Calculated properties

According to MACE-MPA-0 (machine-learned potential), hexagonal HfInPd [#194] has a lowest zone-centre optic mode frequency (negative when imaginary) of 50.77 cm^-1.